When lithium orthozirconate (Cmcm) is calculated with HSE06 hybrid DFT, the theoretical E_gap is 6.1 eV.
We ran r2SCAN meta-GGA on LaSO (Cmce) (+1.5% strain along [100], no Poisson relaxation) (remark: doubtful) and found that its hole conductivity effective mass (directional harmonic mean) is 0.877 m₀.
We ran revPBE on a 2D form of NbRuS₄ and found that its WF is 5.0 eV.
We ran r²SCAN+D3(BJ)-ATM on YScSi2O7 (C2) (+3.6% biaxial strain in the (001) plane, other dimensions held) and found that its average ε∞ is 3.218 and its long-wavelength index of refraction (isotropic average) is 1.794.